Computed values

According to DD-PBE0 on HSE06 geometries, the Mg_Al-Zn_Al associate in alpha-aluminum oxide [R-3c] (charge -1, spin 1/2, about C1 symmetry, nucleus: Al with 6 O at 1.86 to 1.97 Å, 1.86 Å from the atom with the most spin) (remark: HSE06, which gave the structure, may spread the hole too far) has a ²⁷Al quadrupolar coupling constant of -1.91 MHz and an atomic spin population (Voronoi partitioning) of -0.005 electrons.
At the r²SCAN on HSE06 geometries level, the Ca_Al-H_i associate in wurtzite aluminum nitride [P6_3mc] (charge -1, spin 1/2, about Cs symmetry, nucleus: Al with 4 N at 1.88 to 1.90 Å, 4.02 Å from the atom with the most spin) (remark: this charge is never the stable one) shows a ²⁷Al quadrupolar coupling constant of 1.99 MHz and an atomic spin population (Voronoi partitioning) of 0.010 electrons.